| compound | space group | system | functional | remark | result |
|---|---|---|---|---|---|
| Au1 Ca3 Pd2 | P4/mmm | - | PBEsol | doubtful | DOS within ~0.2 eV of EF 0.410 states/eV per atom |
| F1 S1 Sm1 | P4/nmm | - | PBEsol+SOC | - | DOS within ~0.2 eV of EF 2.671 states/eV per atom; max. atomic spin moment ms 5.074 μB; largest absolute orbital contribution to an atom's magnetic moment 2.251 μB |
| Mn4 Nb1 Zr1 | P-3m1 | - | TASK | - | magnetic moment 1.7 μB/atom |
| Ag3 Co2 Cu1 | P3m1 | (11-20) face, 5.4 Å thin film | HSE06 | - | magnetic moment 0.7 μB/atom |
| Pt2 Ta1 | I4/mmm | (110) face, 9.5 Å thin film | HSE03+SOC | - | DOS within ~0.2 eV of EF 0.477 states/eV per atom |
| HfZr2S3Se3 | R3 | - | r2SCAN+rVV10 | doubtful: it includes the strain energy of another functional's geometry | heat of formation -1.7 eV/atom |
| Al4 Au1 Ba2 Pt1 | Amm2 | (010) face, 10.7 Å thin film | r2SCAN+SOC | - | work function φ 3.7 eV |
| Ba1 O3 Pd1 | P6_3mc | (11-20) face, 8.5 Å thin film | HSE06 | - | theoretical minimum direct band gap 2.978 eV |
| Pd1 Zn3 | Pm-3m | (111) face, 8.8 Å thin film | LDA | - | DOS within ~0.2 eV of EF 0.468 states/eV per atom |
| Nb1 O5 V1 | Pnma | - | LDA | doubtful: it includes the strain energy of another functional's geometry | heat of formation -2.7 eV/atom |
| Ag1 Al3 | P4/nmm | (110) face, 8.1 Å thin film | EAM (force field) | - | E_surf 1.0 J/m^2 |
| Sr2ScO3Cl | P4/nmm | neutral Cl vacancy, 28-atom cell, from the pure elements | HSE06 | doubtful: it includes the strain energy of another functional's geometry | defect formation energy 4.5 eV |
| Ga2Al3As2Sb3 | R3m | (11-20) surface, 4.2 Å film | r²SCAN | - | E_surf 0.5 J/m^2 |
| Hf3 S5 Se3 Ti1 | Cm | 2D form, 1L | HSEsol | - | theoretical bandgap energy 1.2 eV |
| LaRh6Sn4 | P-6m2 | In substituting for Sn (9-fold site), 1 in 12 | HSE06 | - | DOS within ~0.4 eV of EF 0.328 states/eV per atom |
| LaPtGe3 | I4mm | Hf substituting for La, 1 in 5 | HSE06 | - | DOS within ~0.4 eV of EF 0.237 states/eV per atom |
| Na2 Nb1 S4 V1 | P-6m2 | hafnium-for-vanadium substitution, sublattice concentration 1/4 | r²SCAN | - | net μ_spin per cell 1 μB; max. atomic spin moment ms 0.351 μB |
| Hg1 In2 S4 | I4_1/amd | neutral vacant indium site, 28-atom supercell, referenced to the pure elements | r2SCAN-L | doubtful: it includes the strain energy of another functional's geometry | defect formation energy 5.6 eV |
| As1 P1 | P2/m | 2D form, 1L | r2SCAN+D3(BJ) | - | ionisation energy 6.0 eV |
| Cu2 Ni1 Ru1 | R3m | (11-20) face, 3.9 Å thin film | PBEsol | - | magnetic moment 0.2 μB/atom |
| Nb2 O6 Sr1 Ti2 | P4/mmm | neutral vacant niobium site, 33-atom supercell, referenced to the pure elements | vdW-DF2 | doubtful: it includes the strain energy of another functional's geometry | defect formation energy 0.7 eV |
| Cu2HgGeSSe3 | Cm | (010) surface, 8.0 Å film | PET-MAD-S 1.6 (machine-learned potential) | - | E_surf 0.4 J/m^2 |
| In3 La2 Te6 Y1 | C2/m | (010) face, 13.3 Å thin film | LDA | - | theoretical minimum direct band gap 0.803 eV |
| C1 Ge3 Lu5 | P6_3/mcm | neutral germanium on the carbon site, 36-atom supercell, referenced to the pure elements | HSE06 | doubtful: it includes the strain energy of another functional's geometry | defect formation energy 0.3 eV |
| Ti3CN2 | P4/nmm | - | HSE12s | - | DOS within ~0.4 eV of EF 0.273 states/eV per atom |
| Ag8Zn2Ga | C2/m | - | r²SCAN | - | heat of formation 0.0 eV/atom |
| TiCu9In2 | C2/m | neutral Cu-on-In antisite, 36-atom cell | r²SCAN | - | DOS within ~0.4 eV of EF 0.508 states/eV per atom |
| HfTiV2N4 | R3m | (11-20) surface, 4.5 Å film | r2SCAN+SOC | - | DOS within ~0.2 eV of EF 0.577 states/eV per atom |
| ErSnGe | Cmcm | - | HSE06 | - | DOS within ~0.2 eV of EF 0.341 states/eV per atom; electron spin polarization in an energy window around EF -2.89 %; max. atomic spin moment ms 3.035 μB |
| Cd2 Pb2 S3 Te1 | Cm | (010) face, 6.1 Å thin film | r²SCAN | doubtful: the cells may differ in a second way, such as a distortion that only some of them made, so their differences needn't come from the stated change | theoretical bandgap energy 2.1 eV |
| Ge2 Nb1 Sc2 Ti1 | P-4m2 | (001) face, 7.3 Å thin film | PBEsol | - | work function φ 2.8 eV |
| FeMn2CoNi8 | P-31m | - | HSE12s | doubtful: the cell isn't fully relaxed | cell volume per atom 13 Å³ per atom |